## AlFe₂Ge in Fm-3m, Zn incorporated on the Fe sublattice (Zn_Fe), 1 out of 16
PBEsol+DMFT results
maximum long-time d-shell magnetic moment in the paramagnetic phase: 0.304 Bohr magnetons
maximum equal-time d-shell moment: 1.645 Bohr magnetons

## (11-20)-oriented ZnAgPdCa surface in R3m, film 6.6 angstroms in thickness
r²SCAN results
surface energy γ: 0.98 J/m²

## BiLi₃ in Cmcm
PBEsol results
unit-cell parameter a: 4.743 Å
b lattice parameter: 8.212 Å
c: 8.428 Å
crystallographic density D_x: 4.650 g/cc
mean nearest-neighbor separation: 2.737 Å
average distance from Bi to its 11 nearest neighbors: 2.934 Å
measured: BiLi3 (cubic, Fm-3m): density = 5.03 g/cm³ (X-ray)

## Pd3Cu3Au2 in Cmmm
PET-OMAD-S (machine-learned potential) results
atomic volume: 14.0 Å³/atom

## hexagonal diamond Si in P63/mmc, Cd substituting for Si, 1 in 48
r²SCAN results
unit-cell parameter a: 3.839 Å
c: 6.379 Å
doped-site bond distance d_avg, averaged over the 4 nearest neighbours: 2.527 Å
change in average atomic volume: 0.973 %

## MAX-phase InZr₂N, Cd incorporated on the In sublattice (Cd_In), 1 out of 8
BEEF-vdW results
DOS within ~0.4 eV of E_F: 0.412 states/eV per atom

## RbPdCuF5 in Imma
r²SCAN results
DOS within ~0.4 eV of E_F: 0.173 states/eV per atom
electron spin polarization in an energy window around E_F: -74.84 %
maximum local spin moment: 0.740 Bohr magnetons

## Ge4S2SeTe in R3m, (11-20) surface, 3.9 Å film
HSEsol results
calculated band gap: 1.59 eV

## InY₄S₃ in I4/mmm
MS0 results
calculated band gap: 0.00 eV

## Fe6AlIn3Si6 in P1
SevenNet-0 (machine-learned potential) results
G_H: 37.60 GPa
Young's modulus E in the Hill approximation: 104.2 GPa
ω_max(Γ) of the simulation cell: 442.4 1/cm
ΔE_mix vs. P-1 Fe₃Al₂Si₃ and P-1 Fe₃In₂Si₃: 2.638 meV/atom
isotropic Poisson ratio (VRH): 0.385
polycrystalline longitudinal sound velocity: 5.483 km/s

## ScSbSe3, Ge substituting for Sb in a sheet, 1 in 4
r²SCAN results
unit-cell parameter a: 3.875 Å
b lattice parameter: 6.965 Å
vertical distance between the top and bottom atoms: 6.552 Å
doped-site bond distance d_avg, averaged over the 3 nearest neighbours: 2.554 Å
relative variation of the area per atom: -1.886 %

## (0001)-oriented AlCuW surface in P3₁12, film 8.5 angstroms in thickness
PBEsol results
surface energy γ: 1.84 J/m²

## ordered Hf₀.₅Zr₀.₅V₂ in F-43m, Mn incorporated on the Hf sublattice (Mn_Hf), 1 out of 4
r²SCAN results
remark: doubtful
M_tot per cell: 5.09 Bohr magnetons

## CrBr₂ in P4₂/mnm
r2SCAN+rVV10 results
enthalpy of formation: -1.18 eV per atom
measured: CrBr2 (monoclinic, C2/m): formation enthalpy = -302.1 kJ/mol (298 K)

## ordered WSe₀.₅Te₁.₅ in P-6m2, neutral Se-on-W antisite (Se_W) (site 3 of 3), 48-atom cell, μ_i = μ_i(pure element)
rev-vdW-DF2 results
remark: doubtful: it includes the strain energy of another functional's geometry
defect formation enthalpy ΔH_f: 1.83 eV

## (001)-oriented TaCa₃N₃ surface in Cmcm, film 7.6 angstroms in thickness
HISS results
electron affinity (EA): 2.85 eV